Computed values

- ordered Sc0.875In0.125N in P2/m, +1.5% (001) biaxial strain: GGA-PBE a-axis length 5.647 Å, cell length b 3.265 Å, cell length c 10.57 Å, density 4.684 g/cm³, average nearest-neighbor distance ⟨dNN⟩ 2.267 Å, shortest center-to-vertex distance in the N coordination polyhedron 2.229 Å